Computed values

GdNbO4 in I41/a, +2.4% biaxial strain in the (001) plane by CHGNet 0.3.0 (machine-learned potential) → atomic volume 13.6 Å³ per atom